According to PBEsol+DMFT, K2VCl3F(010) (Immm) (d_slab = 4.9 Å) (remark: not the ground state) has a largest lasting moment of a d shell in the paramagnet of 2.962 μB and a largest instantaneous moment of a d shell of 3.011 μB.

At the PBEsol level, MgY2S3 (P-3m1) shows an energy of formation of -1.9 eV/atom.